First-principles data

| crystal | case | method | remark | E_surf [J/m2] |
|---|---|---|---|---|
| thortveitite-type Y₂Si₂O₇(110) surface | 10.8 Å slab | PBEsol | doubtful: it includes the strain energy of another functional's geometry | 1.2 |